First-principles data

(1 0 1) tetragonal Cr₂In surface (space group I4/mmm, tetragonal), film 8.6 angstroms in thickness; LDA; N(E) within ~0.2 eV of E_F 0.760 states/eV per atom
orthorhombic ordered Zr₀.₅Ti₀.₅Si (space group Pmn2₁, orthorhombic); MACE-MPA-0 (machine-learned potential); V/N 16.2 A^3/atom